| Crystal | System | Functional | Remark | Result |
|---|---|---|---|---|
| bare β-Ga2O3(010) | O atom (bonded to C, and to 2 Ga of the surface) of intact adsorbed HCOOH, coverage 0.73 per nm² | PBEsol ΔSCF on r2SCAN+rVV10 geometries | its lab check passed, but had no case like this; the surface is metastable, as it has a lower form; at best metastable, as a reacted form is lower; a bond of the surface opens | O 1s binding energy (referenced to the vacuum level of the adsorbate-free surface, calibrated to one measured line) 537.52 eV; XPS chemical shift of O 1s from the substrate component 1.10 eV |
| interstitial H close to the interface of HfO₂ on the In-terminated (001) surface of InP | 1.3 Å into the InP from interface 2, the lower cation-terminated (001) face of InP against HfO2, bonded to 1 O at charge +1, bonded to 1 Hf + 1 In at charge -1 | TASK | one site in one model; a metastable level in HSE06; its depth differs with its charge; the same calculation in HSE06 missed its lab check | E(0/-1) − EV, with EV of InP 0.61 eV |
| the second transition state in the aqueous cleavage of the Si-O bond of Si(OSi(OH)3)F2-OSi(OH)3 (a cluster model of SiO2) by water (helped by H3PO4) | 3 further explicit waters, etchant at 1 mol/L, associative path; at this point: H transfer | ωB97M-V/SMD//B3LYP-D4 | - | Wiberg bond index of the Si–O bond to the leaving group 0.59; central Si atomic charge (IAO) 1.99 e; IAO partial charge of the leaving oxygen atom -1.04 e |
| amorphous SiO₂ surface with an OH density of 4.1 nm⁻² | reaction O-H* + O-SbCl2* → (O)2SbCl* + HCl (later ligand exchange; following O-H* + SbCl3 → O-SbCl2* + HCl; the grafted Sb is bonded to one O of the surface), 1.45 nm² cell | rev-vdW-DF2//r2SCAN+rVV10 | not checked against measurements; one patch of a glass that a learned potential made | E_rxn to fully separated products 0.80 eV; surface reaction energy excluding product desorption 0.39 eV; product desorption energy 0.41 eV |
| In on Zr's site in amorphous ZrB2 | mean over sites | PBEsol on r2SCAN geometries | not checked against measurements; a learned potential made the glass | substitution energy relative to bulk In and bulk Zr 3.27 eV |
| Si-Si bond cleavage in SiH(SiH₃)₂-SiH₃ (a cluster model of silicon) by F⁻ in aqueous solution | 2 further explicit waters, etchant at 1 mol/L, associative path | PBE0-D3(BJ)/SMD//B3LYP-D4 | this method missed its lab check; the change with temperature is unreliable | log10 of the reaction rate per bond in 1/s from the Eyring equation at 80 °C with 1 M etchant -4.5 |
| bond scission CH₃CH(CH₃)OH(a) → CH₃C(CH₃)OH(a) + H(a) on Ru(0001) with an ethylbenzene adlayer of 1.3 molecules/nm² | 1.59 nm² cell, PhEt: ethylbenzene | RPBE//rev-vdW-DF2 | the clean surface's cell may differ in width | ΔΔE_TS (covered − clean, each vs. gas phase) 0.16 eV |
| a-InZnO (In:Zn = 1:1) | In atom (bonded to 5 O at 2.05 to 2.27 Å), defect-free, quenched sample 6 | LAK on r2SCAN geometries | such values missed their lab check, which had only other elements; a learned potential made the glass | quadrupole coupling constant C_Q of ¹¹⁵In -298 MHz |